harmonic free energies on r2SCAN+rVV10//rev-vdW-DF2 predicts that an adlayer of PF3 on Si-terminated NiSi2(111) (1.15 nm² cell) (remark: not checked against measurements; rough, and ignores reactions) has an equilibrium coverage (200 °C, under 10 Pa of PF3) of 0.0 per nm², an equilibrium coverage (300 °C, under 10 Pa of PF3) of 0.0 per nm² and an equilibrium coverage (400 °C, under 10 Pa of PF3) of 0.0 per nm².